Simulation summary

Crystal & Space group & Case & Functional & Result & measured \\
\hline
ordered Ba0.5Sr0.5MoO3 & Fm-3m & (100) surface plane & r²SCAN & E_surf 1.33 J/m² & - \\
BaSn(BO3)2 & R-3 & - & r²SCANh & static dielectric constant ε0 9.9 & static permittivity = 8.5 (dolomite type, ceramic, at 1 MHz) \\
Ti3Pd2 & I4/mmm & - & r²SCAN, from the Fermi surface & average Drude plasma frequency 2.65 eV & - \\
Zr5MnSb2 & I4/mcm & - & r²SCAN & formation energy per atom -0.60 eV atom⁻¹ & - \\